crystal  space group  measured  functional  result
Hg4Tl8TeSeO2  C2/m  -  MS0  E_f -0.25 eV atom⁻¹
dicesium manganese tetrachloride  No. 12  Cs2MnCl4 (α (low-temperature, K2NiF4 type), I4/mmm): ordered moment 4.9 μB (for Mn, 4.2 K, neutron diffraction)  SOGGA  highest spin moment of any atom 4.377 μ_B